According to DFT-r2SCAN, NpAc2LiS6 (space group No. 14) has a n(S 3p) per atom summed over filled states of 4.6 and a VBM-referenced center of mass of the occupied S 3p partial DOS of -1.91 eV.

At the DFT-r2SCAN level, ScCoCuGa (space group F-43m) shows a n(Sc 3d) per atom summed over filled states of 2.1, a mean energy of the filled scandium 3d states measured from the Fermi level of -2.27 eV, a n(Co 3d) per atom summed over filled states of 7.8, a mean energy of the filled cobalt 3d states measured from the Fermi level of -2.29 eV, a n(Cu 3d) per atom summed over filled states of 9.7 and a mean energy of the filled copper 3d states measured from the Fermi level of -3.64 eV.

At the r2SCAN+rVV10 shifted to the HSE06 gap level, C15H13F2NO4 (space group No. 2) shows a direct absorption onset at α = 1 μm⁻¹ of 3.42 eV, a calculated absorption onset relative to the band gap of 0.08 eV, a direct absorption onset at α = 10 μm⁻¹ of 3.51 eV, an absorption coefficient at 589 nm from direct transitions of 0.00 per μm and an ideal PCE at 0.5 μm absorber thickness (direct transitions only) of 1.6 %.

At the DFT-r2SCAN level, Ag2CaSr2 (space group No. 127) shows an absorptive part of the interband relative permittivity at 3 eV of 3.1 and an absorptive part of the interband relative permittivity at 5 eV of 2.1.

At the r2SCAN+U+rVV10 level, Mn2PbRbCl8 (space group No. 147) shows a first-neighbor distance r(Mn–Cl) of 2.28 Å, a first-neighbor distance r(Pb–Cl) of 2.74 Å and a first-neighbor distance r(Rb–Cl) of 3.69 Å.

At the DFT-r2SCAN level, GaMg3Sr (space group No. 11) shows a size of the Ga NMR quadrupolar coupling CQ of 11.9 MHz and a Ga NQR frequency ν_NQR (highest line) of 6.19 MHz.

At the r2SCAN+U level, V3ZnCs2F12 (space group No. 166) shows a transport spin polarization Pt of 100 %.

According to DFT-r2SCAN, Rh2NiMn (space group No. 119) has a bulk resistivity times mean free path along the axis where the product is largest of 20.0 ×10⁻¹⁶ Ω m².